At the r2SCAN ΔSCF level, a Zn atom (neighbours O at 1.94, 1.99, 2.02 and 2.08 Å; nearest metal Ga at 3.08 Å; 3.8 Å from the defect) at an O vacancy (charge +2; the missing O was bonded to 1 In, 2 Ga and 1 Zn; nearest metals In at 2.0 Å, Ga at 2.0 Å, Zn at 2.2 Å, Ga at 2.4 Å and Ga at 3.4 Å) in a-In–Ga–Zn–O with cation ratio In:Ga:Zn = 2:3:1 (remark: not checked against measurements; a learned potential made the glass; includes a lasting rearrangement of the glass; without the cell's charged background, about 0.2 eV higher per unit of positive charge) shows a Zn 2p binding energy relative to the average for zinc in the defect-free film of 0.15 eV.
According to PBEsol + SOC + Landauer transport, Si at the Σ9 (114)[1-10] symmetric tilt grain boundary in bcc W (substituting for W, 2.35 solute atoms per nm²) (remark: the same calculation in r2SCAN missed its lab check on pure metals' clean boundaries; may not be converged; the boundary changed form in its last relaxation) has an additional specific resistance due to the solute of 0.090 fΩ m², a resistance–area product (RA) of 1.68 fΩ m², an average probability of electron reflection of 57.6 % and a G/A (Landauer) of 0.3421 ×10¹⁵ S/m².
At the optB88-vdW//rev-vdW-DF2 level, Si2H6 adsorbed on Ni/Si-terminated NiSi(111) precovered with 1.7 CH2CHCH2 per nm² (1.16 nm² cell) (remark: the same calculation in rev-vdW-DF2 missed its lab check on clean surfaces; an adsorbed state may be short-lived; it may split as it lands) shows a binding energy to the surface (negative if bound) of -0.57 eV.
At the rev-vdW-DF2//r2SCAN+rVV10 level, the reaction Zr* + 4 F* + 2 SiI4(g) → ZrF2I2(g) + 2 SiFI3(g) at the added Zr atom (originally bonded to 6 F) on β-ZrF4(100) plus one ZrF4 formula unit (1.54 nm² cell) (remark: r2SCAN+rVV10 missed its lab check on which materials etch) shows a total reaction energy per atom removed of 1.05 eV.
At the LAK with a full core hole on r2SCAN geometries level, an O atom (neighbours Zn at 1.93 Å (which has 4 O), Zn at 1.94 Å (4 O), Zn at 1.96 Å (4 O), Zn at 2.05 Å (5 O); 2.56 Å from the defect) at an O vacancy (charge 0; the missing O was bonded to 1 Ga and 3 Zn; nearest metals Ga at 1.4 Å, Zn at 1.6 Å, Zn at 2.2 Å, Zn at 2.3 Å and Zn at 3.2 Å) in a-GaZnO (Ga:Zn = 1:2) (1 eV broadening, energy scale calibrated to ZnO's measured peak) (remark: such values missed their lab check; a learned potential made the glass) shows an O K-edge onset energy (σ = 0.25 Mb) of 532.04 eV, an O K-edge absorption centroid position in the 528–548 eV window of 538.77 eV, an E_peak (O K-edge XAS, peak 1 of 2) of 535.4 eV and a photon energy of O K-edge absorption peak 2 of 2 of 544.5 eV.
According to optB86b-vdW on r2SCAN geometries, Os migration by the interstitial mechanism in HfN (Fm-3m) (remark: not checked against measurements) has an Em (3D) of 0.57 eV, a highest saddle-point energy along the Os diffusion path relative to bulk Os of 11.05 eV, an energy of the true interstitial relative to the lowest-energy configuration, in which it occupies a host site of 0.23 eV and a direct interstitial hopping barrier (no intermediate substitutional configuration) of 0.34 eV.
At the r²SCAN level, a Ga atom (bonded to 5 O; 3.65 Å from the defect) at an O vacancy (charge 0; the missing O was bonded to 3 Ga; nearest metals Ga at 1.5 Å, Ga at 1.7 Å, Ga at 2.5 Å, Ga at 3.3 Å and Ga at 3.5 Å) in a-In–Ga–Zn–O with cation ratio In:Ga:Zn = 1:4:1 (remark: not checked against measurements; a learned potential made the glass; with the core hole its sign may differ) shows a ΔEB(Ga 1s, initial state) with respect to the pristine-film Ga average of -0.51 eV and an initial-state gallium 1s core-electron binding energy minus that of the same atom without the defect of -0.07 eV.
At the binary-encounter-Bethe (BEB) theory on Hartree-Fock orbitals with an ωB97M-V threshold level, gaseous AlMeI (name: iodo(methyl)aluminium) (remark: this method missed its lab check) shows a maximum total electron-impact ionization cross section of 11.9 Å².
According to LC-ωPBE-D3(BJ)/SMD//B3LYP-D4, the aqueous cleavage of the Si-O bond of SiF-O at a corner of the cube Si8O12, whose other corners bear H (a cluster model of SiO2) by HF (3 further explicit waters, etchant at 1 mol/L, associative path) (remark: this method missed its lab check) has a free energy of the product complex with respect to the isolated reactants at 25 °C of 31.5 kJ/mol.
According to r2SCAN+rVV10//rev-vdW-DF2, the reaction Al(CH3CH(CH2)CH3)(Cp)* → Al(CH3CH(CH2)CH3)* + (Cp)* on Al/Cu-terminated η2-CuAl(001) (axes b < c < a) (remark: the same calculation in rev-vdW-DF2 missed its lab check) has a forward activation barrier from the adsorbed reactant of 0.25 eV.
At the RPBE on r2SCAN geometries level, the recoil ejection of SiF3 from the surface of (110)-oriented Si slab with one Si-H bond per top atom, to which 2.4 HF per nm² is then added (kick along the outward normal to the group SiF3 as a whole, which has 1 Si-Si bond to the surface and whose Si lies 0.95 Å below the highest atom, 1.25 nm² cell at 0 K) (remark: the same calculation in r2SCAN missed its lab check on differences between elements' cohesive energies) shows a ΔE for removal of neutral SiF3 to infinity (all atoms frozen) of 2.68 eV.
According to BEEF-vdW on rev-vdW-DF2 geometries, an ordered monolayer of the thiol C11H22S (R-SH → RS* + ½ H2, R = undec-10-enyl) on bare Co(0001) (5.44 molecules per nm², 2 per cell) (remark: not checked against measurements; uncertain by about 0.2 μB) has an adsorption-induced change in the spin magnetic moment of the ferromagnetic slab of -0.4 μB per molecule.
At the r2SCAN+rVV10 level, monoclinic P21/c Hf0.5Zr0.5O2 doped with 6.25% Sn on the cation sites (clamped to the polar phase's (111) plane at 0% biaxial strain, in its own lowest orientation, one quasi-random Hf15Zr15Sn2O64 cell) (remark: the monoclinic phase is strongly distorted) shows an average bond length lav of Zr of 2.126 Å.
According to GGA-PBEsol, interstitial N at the Σ5 (310)[001] symmetric tilt grain boundary in fcc Cu (one N atom per 0.20 nm² of boundary, pulled along its normal at 0 K with the lateral lattice held, 40-site bicrystal 3.6 Å across at its narrowest with boundaries 12 Å apart) (remark: not checked against measurements) has a change in ideal tensile strength relative to the clean grain boundary of -22.5 %.
At the HSE level, an N vacancy with added F near the interface of Si3N4 on the polar faces of Al0.25Ga0.75N (1.4 Å into the Al0.25Ga0.75N from interface 1, the metal face, (0001), of Al0.25Ga0.75N against Si3N4) (remark: one site in one model; not checked against measurements) shows a F dissociation energy to an interstitial site 6.0 Å into Al0.25Ga0.75N, EF at EV of Al0.25Ga0.75N (positive if bound) of 6.17 eV, a fluorine binding energy (> 0 if bound) relative to the interstitial 6.0 Å within Al0.25Ga0.75N, EF at mid-gap of Al0.25Ga0.75N of 3.74 eV and an energy gained by moving F from an interstitial site 6.0 Å into Al0.25Ga0.75N to the bound site, EF at the conduction-band edge of Al0.25Ga0.75N of 1.15 eV.
At the ωB97M-V/SMD//B3LYP-D4 level, the third intermediate in the aqueous cleavage of the Ge-O bond of GeF3-OSi(OH)3 (a cluster model of a silicate of Ge) by F⁻ (3 further explicit waters, etchant at 1 mol/L, associative path; at this point: adduct) shows a Wiberg bond order between the central Ge and the leaving O of 0.35, an IAO atomic charge at the Ge centre of 1.84 e and a leaving-oxygen IAO charge of -0.84 e.
At the LDA on r2SCAN+rVV10 geometries level, a free-standing ZrO2 slab (parent phase: monoclinic P21/c, orientation: (-111), cation layers: 6) (with 2 H2O taken up on each face, doped with 2 La for Zr and 1 O vacancy per 44 Å² cell, dopants in the second cation layer) (remark: not checked against measurements) shows an E_sol (from h-La2O3, releasing m-ZrO2) of 0.462 eV per La.
According to r2SCAN+rVV10, the reaction Ga(CH3)* + Cl* + CH4(g) → Ga(CH3)2* + HCl(g) at a top Ga atom (originally bonded to 3 N and 2 Cl) on GaN(0001) with three Cl for every four top Ga atoms (1.05 nm² cell) (remark: not checked against measurements; a state may be metastable; the polar slab has an unscreened field) has a reaction energy of the ligand's uptake of 4.22 eV.
At the RPBE level, Ti at the Σ3 (112)[1-10] symmetric tilt grain boundary in fcc Rh (one solute atom per 0.71 nm²) (remark: only its sign in r2SCAN was checked against measurements) shows a solute-induced change in the work of separation per solute atom in the Rice-Wang model, lowest-energy site on either fracture surface (negative = embrittling) of -0.19 eV.
At the HSE level, an osmium dopant on a titanium site in tetragonal SrTiO3 (I4/mcm) (charge 0, spin 1, about C1 symmetry, nucleus: Os with 6 O at 1.93 to 2.00 Å, part of the defect and with the most spin) (remark: transition-metal guests' couplings missed their lab check; much of the isotropic part may be the PAW potential's error; the PAW potential made test molecules' isotropic parts too large; some of the distortion may be the host's own; the orbital term is left out, and may be large; the isotropic part lacks core polarization; in a test radical the isotropic part was over 25% off the all-electron value) shows a ¹⁸⁹Os HFC constant a_iso of -332 MHz.
According to r2SCAN ΔSCF on r2SCAN+rVV10 geometries, a surface O atom (bonded to 2 Al, and to Si of the adsorbate; accepting an H bond from O; 0.1 Å above the adsorbate-free surface's top heavy atom; one of 2 alike) beside the adsorbed product of the step O-H* + O-Si(OEt)3* → (O)2Si(OEt)2* + EtOH (earlier: Si(OEt)4 binds at O-H and loses OEt as EtOH) on (0001)-oriented α-Al2O3 with its surface hydroxylated to 15.3 bridging OH per nm² (coverage 0.73 per nm²) (remark: its lab check passed, but had no case like this; the product may have lower forms) has a binding energy Eb of the oxygen 1s level with respect to the vacuum level of the surface without adsorbates (calibrated to one measured line) of 535.26 eV, an O 1s core-level shift with respect to the substrate line of 1.02 eV, an initial-state contribution to the substrate-referenced oxygen 1s binding-energy shift of 0.67 eV and an O 1s core-level shift from the substrate line (final-state part only) of 0.35 eV.
At the HISS level, F on O's site in amorphous In-Zn oxide (In:Zn = 2:1) (at an O site originally bonded to Zn at 1.90 Å, In at 2.05 Å, In at 2.08 Å) (remark: a learned potential made the glass; not checked against measurements; one site in one model; includes a lasting rearrangement of the glass) shows a Fermi level, counted upwards from the conduction band minimum, at which the ion takes two electrons and parts into a neutral O vacancy and a distant ion (charge +1) of 0.35 eV.
According to HISS, a regular Si-Si bond near the interface of SiO2 on Si(001) (model 2) (1.9 Å into the Si from interface 1, total charge 0, reaction: Si-Si + NH3 → Si-NH2 + H-Si) (remark: one path at one site in one model; an end point may not be fully relaxed; more than one step, with one saddle converged; the path dips below its start; not checked against measurements) has a forward activation energy of 1.94 eV.
According to r²SCAN, a defect pair of a nitrogen dopant on an oxygen site and a titanium dopant on a magnesium site in MgO (Fm-3m) (charge +1) has an average net Bader charge of 4 oxygen atoms at a distance of 2.3 Å from the defect centre of -1.56 e, an average net Bader charge of 4 magnesium atoms at a distance of 2.4 Å from the defect centre of 1.66 e, a Bader charge of one Mg atom 3.1 Å from the defect center of 1.67 e, an average net Bader charge of 5 oxygen atoms at a distance of 3.2 Å from the defect centre of -1.66 e and an average net Bader charge of 3 magnesium atoms at a distance of 3.2 Å from the defect centre of 1.67 e.